Simulation summary

[PBE0-D3(BJ)//ωB97X-D3(BJ)] gas-phase abstraction Ru(CH3)Cp(CO)2 + O → Ru(CH2)Cp(CO)2 + OH (remark: the same calculation in ωB97M-V missed its lab check on activation energies; one step's saddle wasn't found in DFT): TS enthalpy at 298 K vs. separated reactants (triplet path, step 1 of 2) = -22.8 kJ mol⁻¹
[PBE0-D3(BJ)//ωB97X-D3(BJ)] the gas-phase oxidative addition Ru(acac)2(CO) + N2H4 → Ru(acac)2(NH2)2(CO), acac: acetylacetonate (remark: the same calculation in ωB97M-V missed its lab check on activation energies; spin-contaminated): 298 K enthalpy of the transition structure for elementary step 1 of 2 on the singlet PES relative to infinitely separated reactants = 24.3 kJ mol⁻¹
[PBE0-D3(BJ)//ωB97X-D3(BJ)] gas-phase conversion of Pt(CH2CHCH2)2 to Pt(CH2CHCH2)I via protonolysis by HI with release of CH3CHCH2 (remark: the same calculation in ωB97M-V missed its lab check on activation energies): 298 K enthalpy of the transition structure for elementary step 1 of 2 on the singlet PES relative to infinitely separated reactants = 16.4 kJ mol⁻¹
[PBE0-D3(BJ)//ωB97X-D3(BJ)] gas-phase conversion of RhF6 to Rh(CH3S)F5 via protonolysis by CH3SH with release of HF (remark: the same calculation in ωB97M-V missed its lab check on activation energies; DFT didn't confirm the whole path): enthalpy of TS 2 of 2 at 298 K relative to the separated reactants, quartet surface = -177.6 kJ mol⁻¹
[r2SCAN-D4//ωB97X-D3(BJ)] protolytic ligand substitution of PtCl2(CO)2(g) with CH3C(O)OH(g) that produces Pt(CH3C(O)O)Cl(CO)2(g) and releases HCl(g) (remark: the same calculation in ωB97M-V missed its lab check on activation energies): 298 K enthalpy of the transition structure for elementary step 1 of 2 on the singlet PES relative to infinitely separated reactants = 18.2 kJ mol⁻¹
[ωB97M-V//ωB97X-D3(BJ)] gas-phase ligand exchange Ru(CH3)Cp(CO)2 + Zn(C2H5)2 → Ru(C2H5)Cp(CO)2 + Zn(C2H5)(CH3) (remark: not checked against measurements; DFT didn't confirm the whole path; a lower saddle may exist; part of the path wasn't followed, so the barrier may be higher): activation enthalpy ΔH‡ at 298 K relative to separated reactants (singlet pathway) = 168.3 kJ mol⁻¹
[r2SCAN-D4//ωB97X-D3(BJ)] vapor-phase conversion of ZrF4 and BCl3 into ZrClF3 and BCl2F by exchange of ligands (remark: not checked against measurements): 298 K enthalpy of the transition structure for elementary step 1 of 2 on the singlet PES relative to infinitely separated reactants = -10.9 kJ mol⁻¹
[r2SCAN-D4//ωB97X-D3(BJ)] vapor-phase conversion of NbF5 and In(CH3)3 into Nb(CH3)F4 and In(CH3)2F by exchange of ligands (remark: not checked against measurements): 298 K enthalpy of the transition structure for elementary step 2 of 2 on the singlet PES relative to infinitely separated reactants = -50.9 kJ mol⁻¹
[PBE0-D3(BJ)//ωB97X-D3(BJ)] gas-phase protolysis Ti(N(CH3)2)3Cp + HCOOH → Ti(N(CH3)2)2(HCOO)Cp + HN(CH3)2 (remark: the same calculation in ωB97M-V missed its lab check on activation energies; a lower saddle may exist): 298 K enthalpy of the transition structure for elementary step 2 of 2 on the singlet PES relative to infinitely separated reactants = -54.7 kJ mol⁻¹